[LAK on r2SCAN geometries] amorphous InGaZnO4 of low density (5.53 g/cm³), Ga atom (bonded to 4 O; 2.87 Å from the defect) at interstitial H (charge +1; as a hydroxyl; nearest metals Zn at 2.5 Å, In at 2.6 Å, In at 2.6 Å, In at 2.7 Å and Ga at 2.9 Å) (remark: such values missed their lab check; a learned potential made the glass): ⁷¹Ga QCC (C_Q) = 15.1 MHz